First-principles data

## bare ruthenium(0001) versus amorphous TiO2, OH coverage 4.1 nm⁻², initial uptake of tricarbonyl(trimethylenemethane)ruthenium after the inhibitor acetic acid (100 Pa; a layer with a one-molecule gap in each cell wherever it stays), P_prec = 10 Pa
transition-state theory on rev-vdW-DF2//r²SCAN+rVV10 (no better than guessing on published processes) results
remark: this method missed its lab check on sticking probabilities; first steps on ideal surfaces, not a film's selectivity; one patch of a glass that a learned potential made; the limits are for a further step that takes 1 s or no time; this approach missed its lab check on selectivity; uptake on Ru(0001) is rough
lower limit of log10 of the uptake rate on Ru(0001) over that on TiO2 (250 °C): -13.4
lower limit of log10 of the uptake rate on Ru(0001) over that on TiO2 (350 °C): -11.2
upper limit of log10 of the uptake rate on Ru(0001) over that on TiO2 (250 °C): -11.5
upper limit of log10 of the uptake rate on Ru(0001) over that on TiO2 (350 °C): -7.6